At the SOGGA11 level, Sn_Sb in Ba3NiSb2O9 (P-3m1) (site fraction 1/4) (remark: doubtful: the moment doesn't fit the electron count, so bands are partly filled on this k-mesh) shows a calculated E_gap (HOMO-LUMO) of 0.000 eV.